First-principles data

Crystal & Symmetry & System & Method & Remark & Result \\
\hline
Sc4Ir3 & R-3m & - & r2SCAN & - & volume per atom 18.6 Å3/atom \\
Fe14CoPd & I4/mmm & - & MACE-MPA-0 (machine-learned potential) & - & Hill shear modulus 87.32 GPa; isotropic Young's modulus in the Voigt–Reuss–Hill (VRH) scheme 227.1 GPa; elastic stiffness constant C11 259.9 GPa; elastic stiffness constant C12 153.3 GPa; elastic stiffness constant C13 153.7 GPa; elastic stiffness constant C33 263.5 GPa \\
L12 Pt3Ag & Pm-3m & uniaxial strain ε = +1% along [110] & LDA & doubtful & average DOS within approximately ±0.2 eV of the Fermi level 0.953 states/eV per atom \\
Mg4HgS4Te & Cm & - & r2SCAN & - & volume per atom 24.9 Å3/atom \\
Ti3NbCo2 & P4/mmm & - & r2SCAN & - & heat of formation -0.18 eV atom⁻¹ \\
Ni2Ag2In5Bi & P3m1 & - & r2SCAN & - & unit-cell edge length a 4.545 angstrom; c-axis length 11.84 angstrom; calculated density 8.748 g/cm³; average nearest-neighbor distance ⟨dNN⟩ 2.767 angstrom; minimum first-shell coordination distance d_min of In 2.637 angstrom; largest In–ligand distance in the first coordination shell 3.485 angstrom \\
HfRh6Au2 & Immm & - & PET-MAD-S 1.6 (machine-learned potential) & - & lowest q = 0 optical phonon frequency ν_opt (minus sign if imaginary) 86.55 1/cm \\
Na3GaI4 & I4/mmm & +3% uniaxial strain along [110], other dimensions held & HSE06 & - & average nearest-neighbor distance ⟨dNN⟩ 3.256 angstrom; minimum first-shell coordination distance d_min of Na 3.214 angstrom; largest Na–ligand distance in the first coordination shell 3.321 angstrom \\
YCuAlGa & Cmc21 & - & PET-OMat-S (machine-learned potential) & without LO-TO splitting & highest optical phonon frequency at Γ 312 1/cm \\
BaSrSeTe & R3m & - & r2SCAN & - & directionally averaged hole effective mass (harmonic mean) 0.478 m_0 \\
BaCu2As2 & P4/nmm & - & r2SCAN & - & calculated density 6.909 g/cm³; average nearest-neighbor distance ⟨dNN⟩ 2.696 angstrom; unit-cell edge length a 4.435 angstrom; c-axis length 10.12 angstrom; average first-shell bond length around the As site 2.544 angstrom \\
LiBa2CuAs2 & P-6m2 & - & PBEsol & - & Hill shear modulus 32.98 GPa; isotropic Young's modulus in the Voigt–Reuss–Hill (VRH) scheme 80.59 GPa; elastic stiffness constant C11 98.46 GPa; elastic stiffness constant C12 25.02 GPa; elastic stiffness constant C13 28.55 GPa \\
Ca2ScTaO6 & Fm-3m & - & QSGW & - & calculated Eg (direct) 6.297 eV \\
CaMg5Se6 & C2/m & - & PBEsol & - & bulk modulus B 62 GPa \\
Sr3As2 & P-3m1 & - & TASK & - & effective mass of electrons 0.43 m_0 \\
NbZr5N5 & C2/m & - & PBEsol & - & average DOS within approximately ±0.4 eV of the Fermi level 0.424 states/eV per atom \\